monoclinic Zr4Y2O11 (Cc, #9) | HSE | theoretical energy band gap: 5.79 eV
monoclinic ZrAl2BaO6 (C2/c, #15) | r²SCAN | theoretical energy band gap: 5.58 eV
orthorhombic TcHfLa2O7 (C222_1, #20) | HSE | theoretical energy band gap: 3.07 eV
triclinic V6Si4O13F2 (P-1, #2) | HSE | theoretical energy band gap: 3.55 eV
monoclinic V2RuO7 (C2/c, #15) | r²SCAN+rVV10 | theoretical energy band gap: 0.26 eV
HfO2 (P42/nmc) | r²SCAN+rVV10 | theoretical energy band gap: 5.22 eV; vs experiment: HfO2 (phase not stated): band gap 6.0 eV (gate oxide)
tetragonal AlZn2CuTe4 (I-42m, #121) | r²SCAN+rVV10 | theoretical energy band gap: 1.69 eV
monoclinic Mo2HfO6 (P2_1/c, #14) | r²SCAN | theoretical energy band gap: 0.00 eV
tetragonal CuMn3 (P4/nmm, #129) | r²SCAN | theoretical energy band gap: 0.00 eV
Gd2HfO5 (Cmcm) | HSE | theoretical energy band gap: 5.43 eV
monoclinic LaBaO2 (P2_1/m, #11) | r²SCAN | theoretical energy band gap: 0.00 eV
RbNa(NO3)2 (Pc), start: r²SCAN | GW (G0W0 from r²SCAN) | theoretical energy band gap: 7.88 eV